DFT results

| Compound | Space group | Case | Theory | Result | experiment |
|---|---|---|---|---|---|
| Ag₅Cu | Pmmm | - | r²SCAN+D4+SOC | D(E) averaged from about 0.2 eV below to about 0.2 eV above E_F 0.256 states/eV per atom | - |
| Cd2Cu2SiGe | P-6m2 | - | mBEEF | D(E) averaged from about 0.2 eV below to about 0.2 eV above E_F 0.405 states/eV per atom | - |
| Ca₂AgSi | Fm-3m | - | DFT (PBEsol) | D(E) averaged from about 0.2 eV below to about 0.2 eV above E_F 0.430 states/eV per atom; average Fermi velocity 5.315 10⁵ m/s; Hill shear modulus 22.03 GPa; VRH-averaged elastic modulus E 57.66 GPa; elastic stiffness coefficient c11 61.62 GPa; elastic stiffness coefficient c12 44.54 GPa | - |
| Mo₃RuCN₃ | Pm | - | AM05 | D(E) averaged from about 0.2 eV below to about 0.2 eV above E_F 0.386 states/eV per atom | - |
| PtTe₅ | Cmmm | at 1.5 GPa | r²SCAN+rVV10 | D(E) averaged from about 0.2 eV below to about 0.2 eV above E_F 0.312 states/eV per atom | - |
| VMoSi₄ | C2/m | - | rev-vdW-DF2 | D(E) averaged from about 0.2 eV below to about 0.2 eV above E_F 0.357 states/eV per atom | - |
| Ti₃Mo | Cmmm | - | DFT-LDA | D(E) averaged from about 0.2 eV below to about 0.2 eV above E_F 1.499 states/eV per atom | - |
| Ga₂AlPSb₂ | P3m1 | +0.75% [1-100] uniaxial strain | r²SCAN+SOC | D(E) averaged from about 0.2 eV below to about 0.2 eV above E_F 0.025 states/eV per atom | - |
| TaNb2Rh3 | P4/mmm | - | DFT-LDA | D(E) averaged from about 0.2 eV below to about 0.2 eV above E_F 0.810 states/eV per atom | - |
| AuB | I4/mmm | using the PtB cell parameters | rev-vdW-DF2 | D(E) averaged from about 0.2 eV below to about 0.2 eV above E_F 0.434 states/eV per atom; average Fermi velocity 6.792 10⁵ m/s | - |
| TaAgZnIn | P4mm | - | DFT (PBEsol) | D(E) averaged from about 0.2 eV below to about 0.2 eV above E_F 0.309 states/eV per atom; average Fermi velocity 5.657 10⁵ m/s; Hill shear modulus 46.75 GPa; VRH-averaged elastic modulus E 125.3 GPa; elastic stiffness coefficient c11 220.9 GPa; elastic stiffness coefficient c12 74.75 GPa | - |
| SrPd₂As₂ | I4/mmm | - | DFT (PBEsol) | D(E) averaged from about 0.2 eV below to about 0.2 eV above E_F 0.380 states/eV per atom | - |
| osmium monoboride | I4₁md | - | BEEF-vdW | D(E) averaged from about 0.2 eV below to about 0.2 eV above E_F 0.564 states/eV per atom; average Fermi velocity 3.703 10⁵ m/s; directionally averaged bare plasma frequency 4.910 eV; ω_p (basal plane) 5.072 eV; ω_p ∥ c 4.567 eV; orientation-averaged ρλ product 9.341 10⁻¹⁶ Ω m² | - |
| HfZnBi | I4/mmm | using the TiZnBi cell parameters | HISS+SOC | D(E) averaged from about 0.2 eV below to about 0.2 eV above E_F 0.364 states/eV per atom | - |
| GeSi₈C | R3m | at 8 GPa | rVV10 | D(E) averaged from about 0.2 eV below to about 0.2 eV above E_F 0.076 states/eV per atom | - |
| Zn₂C | P6₃/mmc | - | DFT (PBEsol) | D(E) averaged from about 0.2 eV below to about 0.2 eV above E_F 0.344 states/eV per atom; elastic stiffness coefficient c11 169.8 GPa; elastic stiffness coefficient c12 27.18 GPa; elastic stiffness coefficient c13 66.29 GPa; elastic stiffness coefficient c33 121.4 GPa; elastic stiffness coefficient c44 -12.37 GPa | - |
| TaPt₂Ni | I4/mmm | - | HISS | D(E) averaged from about 0.2 eV below to about 0.2 eV above E_F 0.288 states/eV per atom; average Fermi velocity 7.204 10⁵ m/s | - |
| MoCrN | P4/nmm | using the NbCrN cell parameters | LDA (VWN) | D(E) averaged from about 0.2 eV below to about 0.2 eV above E_F 0.594 states/eV per atom | - |
| L12 FePd₃ | - | at 10 GPa | HSE06 hybrid DFT | D(E) averaged from about 0.2 eV below to about 0.2 eV above E_F 0.348 states/eV per atom; spin polarization around the Fermi energy -37.41 %; maximum atom-resolved spin moment 3.809 μ_B | FePd3 (Cu3Au type, Pm-3m) at ambient pressure: ordered moment 3.1 μB (for Fe, atomically ordered, neutron diffraction) |
| TiAl3-type Pd₃In | I4/mmm | - | r2SCAN meta-GGA | D(E) averaged from about 0.2 eV below to about 0.2 eV above E_F 0.365 states/eV per atom; average Fermi velocity 7.199 10⁵ m/s; directionally averaged bare plasma frequency 5.891 eV; ω_p (basal plane) 5.596 eV; ω_p ∥ c 6.442 eV; orientation-averaged ρλ product 11.45 10⁻¹⁶ Ω m² | - |
| Re5Ga | Cmmm | -3% biaxial strain in the (100) plane | r2SCAN meta-GGA | D(E) averaged from about 0.2 eV below to about 0.2 eV above E_F 0.849 states/eV per atom; E(ε) − E(0) 37.77 meV/atom; avg. in-plane stress (+ = tension) -14.42 GPa | - |
| MnNi3Ga2 | P-3m1 | -0.75% biaxial strain in the (0001) plane | HSE06 hybrid DFT | D(E) averaged from about 0.2 eV below to about 0.2 eV above E_F 0.409 states/eV per atom; spin polarization around the Fermi energy -47.82 %; maximum atom-resolved spin moment 4.179 μ_B | - |
| TiAu5 | Cmmm | at 5 GPa | DFT (PBEsol) | D(E) averaged from about 0.2 eV below to about 0.2 eV above E_F 0.738 states/eV per atom; spin polarization around the Fermi energy 26.27 %; maximum atom-resolved spin moment 0.430 μ_B | - |
| AuAsTe₄ | C2/m | at 4.5 GPa | DFT (PBEsol) | D(E) averaged from about 0.2 eV below to about 0.2 eV above E_F 0.442 states/eV per atom | - |
| MgRuCoSi | F-43m | - | DFT (PBEsol) | D(E) averaged from about 0.2 eV below to about 0.2 eV above E_F 0.587 states/eV per atom; average Fermi velocity 4.295 10⁵ m/s; Hill shear modulus 95.90 GPa; VRH-averaged elastic modulus E 247.4 GPa; elastic stiffness coefficient c11 334.2 GPa; elastic stiffness coefficient c12 127.3 GPa | - |
| PdSnF₆ | R-3 | +1.5% biaxial (0001) strain at constant perpendicular cell length | r2SCAN meta-GGA | D(E) averaged from about 0.2 eV below to about 0.2 eV above E_F 0.847 states/eV per atom; E(ε) − E(0) 0.266 meV/atom; avg. in-plane stress (+ = tension) 0.282 GPa | - |
| FeCu4S4 | I-42m | at 1.5 GPa | r2SCAN meta-GGA | D(E) averaged from about 0.2 eV below to about 0.2 eV above E_F 0.312 states/eV per atom; spin polarization around the Fermi energy 92.92 %; maximum atom-resolved spin moment 3.251 μ_B | - |
| Co₂Ni₄In₂BC | I4/mmm | using the Ir₂Ni₄In₂BC cell parameters | optB88-vdW | D(E) averaged from about 0.2 eV below to about 0.2 eV above E_F 0.639 states/eV per atom; spin polarization around the Fermi energy -13.96 %; maximum atom-resolved spin moment 0.780 μ_B | - |
| HfZrCN | R3m | - | HSE06 hybrid DFT | D(E) averaged from about 0.2 eV below to about 0.2 eV above E_F 0.198 states/eV per atom; average Fermi velocity 9.920 10⁵ m/s | - |
| LaIr₂B₂N | I4/mmm | - | LAK | D(E) averaged from about 0.2 eV below to about 0.2 eV above E_F 0.146 states/eV per atom | - |
| HfV₂SiC₄ | P3m1 | using the HfCr₂SiC₄ cell parameters | vdW-DF3-opt1 | D(E) averaged from about 0.2 eV below to about 0.2 eV above E_F 0.588 states/eV per atom | - |
| ordered SrNiSi₂.₅Ge₀.₅ | Amm2 | at 2 GPa | vdW-DF-cx | D(E) averaged from about 0.2 eV below to about 0.2 eV above E_F 0.309 states/eV per atom | - |